First-principles data

ordered CsAl₀.₅Ga₀.₅S₂ [C2, no. 5], -2.4% equibiaxial strain in (001); r2SCAN meta-GGA (remark: doubtful); harmonic mean of the directional hole effective masses 2.001 mₑ